compound; symmetry; method; formation energy from the elements [eV/atom]
monoclinic Na₂LiNbO₄; P2/c; DFT (r2SCAN); -2.49
cubic AcPt₄Bi; F4̄3m; r2SCAN+rVV10; -0.65
Heusler ScPd₂Ga; -; DFT (r2SCAN); -0.88
HfTiMo; Cmcm; DFT (r2SCAN); -0.03